| Formula | System | Theory | Remark | Isotropic ¹¹⁹Sn hyperfine coupling a [MHz] | Axial ¹¹⁹Sn hyperfine coupling b (A∥ = a + 2b) [MHz] |
|---|---|---|---|---|---|
| rutile SnO₂ | Cr on the Sn site, charge -1, spin 3/2, about D2h symmetry, nucleus: Sn with 6 O at 2.04 to 2.09 Å, 3.15 Å from the atom with the most spin, mean of 2 alike | DD-PBE0 on HSE06 geometries | the isotropic part lacks core polarization | -109 | -2.08 |